Simulation summary

Formula	Case	Functional	Remark	Result
bare α-Al2O3(0001)	surface O atom (bonded to 3 Al, and to B of the adsorbate; 0.1 Å above the adsorbate-free surface's top heavy atom) beside intact adsorbed BF3, coverage 0.73 per nm²	HSE06 ΔSCF on r2SCAN+rVV10 geometries	its lab check passed, but had no case like this; partly dissociated, with a bond stretched by over 18%	BE(O 1s) relative to E_vac of the surface prior to adsorption (single-line experimental calibration) 537.22 eV; O 1s binding energy shift relative to the substrate peak 1.98 eV
gas-phase fragmentation of RuOI⁺ to I⁺ and neutral RuO	-	ωB97M-V//ωB97X-D3(BJ)	not checked against measurements; includes a large, rough spin-orbit shift; a ground state's spin is unsure; spin-contaminated	dissociation energy at 0 K 3.86 eV